Ba₃In₂As₃P in C2, under 2 GPa pressure | HSE06 | lowest optical phonon frequency at Γ (imaginary shown as negative) 43.91 cm⁻¹
TiWCu in P4/nmm | HISS+SOC | computed band-gap energy 0.0 eV
BaCu2HfS4 in I222, -1.2% uniaxial strain along [100] | evGW0@r²SCAN | computed band-gap energy 2.3 eV
BaTiAsPS₈ in P3 | r²SCAN | hole conductivity effective mass (directional harmonic mean) 1.153 m_0 | ΔE_mix vs. P3̄ BaTiP₂S₈ and P3̄ BaTiAs₂S₈ 1.295 meV atom⁻¹